Simulation summary

gas-phase reaction HfCp2Cl2 + SiH(OSiH3)3 → Hf(Si(OSiH3)3)Cp2Cl + HCl, second reactant: a molecular model of a hydride; surface modeled: silica
functional: ωB97X-D3(BJ)
newly formed Hf–Si bond distance in product 1: 2.66 Å
MBO of the newly formed Hf–Si bond in product 1: 0.85
Hf Hirshfeld charge (first product): 0.42 e
H-Cl bond length in the second product (bond formed by the reaction): 1.28 Å
Mayer bond order (MBO) of the newly formed H–Cl bond in the second product: 0.99